Simulation summary

Cu2TlAlS4 (copper thallium aluminum sulfide) (space group No. 121) / PBE0 / V/N 20.3 Å³/atom